First-principles data

PBEsol run on ZrSiC2 (space group R3m, no. 160) finished: lattice parameter a = 3.287 angstrom, lattice parameter c = 16.89 angstrom, density = 4.521 g/cm3, mean nearest-neighbour distance = 1.971 angstrom
HSE06 run on tin(II) sulfide, isolated sheet finished: computed min. direct gap = 3.329 eV
MACE-MPA-0 (machine-learned potential) run on SrCaZr2O6 (space group P4/mmm, no. 123) finished: heat of formation = -3.3 eV/atom
SevenNet-l3i5 (machine-learned potential) run on Sr2PtSO6 (space group C2/m, no. 12) finished: heat of formation = -1.6 eV/atom
PBE run on BaSrHf2O6 (space group P4/mmm, no. 123), biaxially strained by +2% in the (001) plane finished: conduction-band effective mass = 0.50 m0
WC run on tin carbide (space group P6_3mc, no. 186) finished: computed min. direct gap = 0.840 eV
PBE run on VCu4In (space group P6_3mc, no. 186) finished: maximum spin magnetic moment on a single atom = 2.270 μB
PBEsol run on LaCrTeO6 (space group P312, no. 149) finished: maximum spin magnetic moment on a single atom = 2.689 μB, relative energy vs. P-31c ordering = -0.267 meV atom⁻¹
MACE-MPA-0 (machine-learned potential) run on GaInN2 (space group P-4m2), at 1.5 GPa finished: volume = 14 Å3/atom
SevenNet-0 (machine-learned potential) run on SrFePt (space group Imma, no. 74) finished: heat of formation = -0.2 eV/atom
PBEsol run on Bi2RuAlO6 (space group R-3, no. 148) finished: density = 9.296 g/cm3, mean nearest-neighbour distance = 2.020 angstrom, lattice parameter a = 5.590 angstrom, lattice parameter c = 12.71 angstrom, mean distance d_avg of the 6 nearest atoms from the Ru site = 2.050 angstrom
r²SCAN run on InBGaAl2As5 (space group R3m, no. 160) finished: volume = 22 Å3/atom